C<sub>18</sub>H<sub>4</sub>Br<sub>4</sub>N<sub>4</sub>S<sub>4</sub> (P-1) / PET-OMat-S+D3(BJ) (machine-learned potential) / enthalpy of formation 0.1 eV/atom
BeSc<sub>2</sub>SiN<sub>4</sub> (I-42m) / RPA@r2SCAN / enthalpy of formation -1.3 eV/atom
CoCuAs (F-43m) / RPA@PBEsol (remark: doubtful: it includes the strain energy of another functional's geometry) / enthalpy of formation 0.1 eV/atom
TiAu<sub>4</sub> (I4/m) / RPA@r2SCAN / enthalpy of formation -0.3 eV/atom
MoPt2Se3Te3 (P3m1) / r2SCAN (remark: doubtful: it includes the strain energy of another functional's geometry) / enthalpy of formation -0.3 eV/atom
Ba2UCuS6 (Fm-3m) / SevenNet-l3i5 (machine-learned potential) / enthalpy of formation -1.4 eV/atom
Nb4AlC3 (P63/mmc) / PBEsol / enthalpy of formation -0.7 eV/atom
LiMgLa<sub>2</sub>Co<sub>2</sub>Si<sub>4</sub> (C222) / PBEsol / enthalpy of formation -0.5 eV/atom
Ta2VMn3 (P63/mmc) / PBEsol / enthalpy of formation -0.3 eV/atom
Ga<sub>6</sub>BAs<sub>7</sub> (R3m) / r2SCAN / enthalpy of formation -0.3 eV/atom
Cs<sub>2</sub>SCl<sub>4</sub>Br<sub>2</sub> (I4/mmm) / SCAN (remark: doubtful: it includes the strain energy of another functional's geometry) / enthalpy of formation -1.2 eV/atom
Ni2CuAgIn2 (Amm2) / r2SCAN / enthalpy of formation 0.0 eV/atom
Sc<sub>2</sub>Ti<sub>2</sub>WAl<sub>3</sub> (I-4m2) / HSE06 / enthalpy of formation -0.3 eV/atom
CoMn (P4/mmm) / rMS-RPBEl / enthalpy of formation 0.0 eV/atom
MoW<sub>3</sub>NiSi<sub>7</sub> (Pmm2) / PBEsol / enthalpy of formation 0.1 eV/atom
Pb<sub>7</sub>S<sub>5</sub>Se<sub>2</sub> (C2/m) / PBEsol / enthalpy of formation -0.6 eV/atom